PBE gives HfTiGe2O8 (space group Cm) a V/N of 12.0 Å³/atom.